First-principles data

Nb2Cu, (101) film, about 8 Å thick, with Ni for the outermost Cu by PBEsol → average nearest-neighbour interatomic distance 2.529 Å, out-of-plane distance between the outermost atoms 6.024 Å, substituent–host NN distance in the slab 2.456 Å
ordered Cd0.2Zn0.8O(100) surface [#82], film 3.7 angstroms in thickness by HSE06 → average nearest-neighbour interatomic distance 1.851 Å, slab thickness between the outermost nuclei 2.456 Å, minimum nearest-neighbour distance 1.806 Å
ClSbSe [#186], sheet, 2 layers thick by HSE06+D3 → average nearest-neighbour interatomic distance 2.790 Å, out-of-plane distance between the outermost atoms 9.582 Å, average interlayer spacing 6.374 Å
Cu3Pt(111) surface [#221], film 6.4 angstroms in thickness by r2SCAN → average nearest-neighbour interatomic distance 2.570 Å, slab thickness between the outermost nuclei 4.227 Å, minimum nearest-neighbour distance 2.560 Å
AsBaPd(11-20) surface [#187], film 4.3 angstroms in thickness by r2SCAN → average nearest-neighbour interatomic distance 2.642 Å, slab thickness between the outermost nuclei 2.744 Å, minimum nearest-neighbour distance 2.380 Å
Sc5Al3 [P4/mmm], (110) surface, 8.8 Å film by r2SCAN → average nearest-neighbour interatomic distance 2.912 Å, slab thickness between the outermost nuclei 6.869 Å, minimum nearest-neighbour distance 2.884 Å
Pt2Cu, (0001) film, about 13 Å thick, with Ni for the outermost Pt by PBEsol → average nearest-neighbour interatomic distance 2.504 Å, out-of-plane distance between the outermost atoms 10.36 Å, substituent–host NN distance in the slab 2.441 Å
CoNi2Pd(110) surface [#123], film 5.4 angstroms in thickness by r2SCAN → average nearest-neighbour interatomic distance 2.431 Å, slab thickness between the outermost nuclei 3.959 Å, minimum nearest-neighbour distance 2.354 Å
TiNbCN [C2/m], (100) surface, 8.7 Å film by r2SCAN → average nearest-neighbour interatomic distance 2.081 Å, slab thickness between the outermost nuclei 6.768 Å, minimum nearest-neighbour distance 1.945 Å
Ga2La5(010) surface [#72], film 15.0 angstroms in thickness by r2SCAN → average nearest-neighbour interatomic distance 3.160 Å, slab thickness between the outermost nuclei 14.51 Å, minimum nearest-neighbour distance 3.078 Å
Mn2NiO8 [#147], sheet, 2 layers thick by r²SCAN+rVV10 → average nearest-neighbour interatomic distance 1.627 Å, out-of-plane distance between the outermost atoms 13.31 Å, average interlayer spacing 6.795 Å
Ba2Cu3O5 [Cmmm], (100) surface, 5.9 Å film by r2SCAN → average nearest-neighbour interatomic distance 2.023 Å, slab thickness between the outermost nuclei 4.219 Å, minimum nearest-neighbour distance 1.832 Å
BMoTa, (001) film, around 8 Å in thickness, indices relative to the ordered structure's axes, outermost Mo exchanged for W by PBEsol → average nearest-neighbour interatomic distance 2.203 Å, out-of-plane distance between the outermost atoms 6.161 Å, substituent–host NN distance in the slab 2.527 Å
La5RuSn2(010) surface [#55], film 18.7 angstroms in thickness by r2SCAN → average nearest-neighbour interatomic distance 2.989 Å, slab thickness between the outermost nuclei 17.34 Å, minimum nearest-neighbour distance 2.586 Å
GeLaMg2Sn, (100) film, approximately 9 Å thick, with In on the outermost Mg sites by PBEsol → average nearest-neighbour interatomic distance 2.822 Å, out-of-plane distance between the outermost atoms 7.334 Å, substituent–host NN distance in the slab 2.920 Å
Au2MgY(10-10) surface [#194], film 4.0 angstroms in thickness by r2SCAN → average nearest-neighbour interatomic distance 2.817 Å, slab thickness between the outermost nuclei 2.763 Å, minimum nearest-neighbour distance 2.814 Å